Computed values

| Compound | Space group | Case | Functional | Result |
|---|---|---|---|---|
| TaPd5 | Cmmm | +1.6% biaxial strain in the (010) plane | DFT-r2SCAN | largest Ta–ligand distance in the first coordination shell 2.843 Å; ε⊥ (normal to the (010) plane) -1.885 % |
| In2TaNbO8 | P2 | -0.75% isotropic strain within the (010) plane | DFT-r2SCAN | largest Ta–ligand distance in the first coordination shell 2.128 Å; ε⊥ (normal to the (010) plane) 0.800 % |
| TaPtSe3Te | Cm | -1.2% isotropic strain within the (100) plane | r2SCAN+D3(BJ) | largest Ta–ligand distance in the first coordination shell 3.032 Å; ε⊥ (normal to the (100) plane) 1.251 % |
| Co4ZrTaSi4 | Cmmm | -0.8% isotropic strain within the (001) plane | DFT-r2SCAN | largest Ta–ligand distance in the first coordination shell 2.997 Å; ε⊥ (normal to the (001) plane) 0.468 % |
| TaPt2 | Immm | under 3 GPa pressure | DFT-r2SCAN | largest Ta–ligand distance in the first coordination shell 2.860 Å; (V − V0)/V0 -1.067 % |
| Ta3P5 | Cmcm | +3% isotropic strain within the (010) plane | DFT-r2SCAN | largest Ta–ligand distance in the first coordination shell 2.556 Å; ε⊥ (normal to the (010) plane) -1.672 % |
| TaIr5 | Cmmm | +1.5% biaxial strain in the (001) plane | DFT-r2SCAN | largest Ta–ligand distance in the first coordination shell 2.771 Å; ε⊥ (normal to the (001) plane) -1.234 % |
| CrB-type TaB | - | +1.6% isotropic strain within the (001) plane | DFT-r2SCAN | largest Ta–ligand distance in the first coordination shell 2.618 Å; ε⊥ (normal to the (001) plane) -0.917 % |
| HfTaNbC2 | Imm2 | -2% biaxial strain in the (001) plane | DFT-r2SCAN | largest Ta–ligand distance in the first coordination shell 2.173 Å; ε⊥ (normal to the (001) plane) 1.330 % |
| TaNb3AsBi3 | Pmm2 | -2.4% [010] uniaxial strain | DFT-r2SCAN | largest Ta–ligand distance in the first coordination shell 2.852 Å; mean ε_trans 1.011 % |
| TaNbW2Mo8 | P-1 | -1.2% isotropic strain within the (100) plane | DFT-r2SCAN | largest Ta–ligand distance in the first coordination shell 2.779 Å; ε⊥ (normal to the (100) plane) 1.157 % |
| Ta5V | Cmmm | - | DFT-r2SCAN | largest Ta–ligand distance in the first coordination shell 3.413 Å |
| TaPt | Pmma | - | DFT-r2SCAN | largest Ta–ligand distance in the first coordination shell 2.951 Å |
| TaPd2 | Immm | -1.5% uniaxial strain along [001] | DFT-r2SCAN | largest Ta–ligand distance in the first coordination shell 2.872 Å; mean ε_trans 0.465 % |
| TaSi | Pnma | +1% [001] uniaxial strain | DFT-r2SCAN | largest Ta–ligand distance in the first coordination shell 2.694 Å; mean ε_trans -0.319 % |
| TaMo5 | P2/m | -1% [100] uniaxial strain | DFT-r2SCAN | largest Ta–ligand distance in the first coordination shell 2.767 Å; mean ε_trans 0.326 % |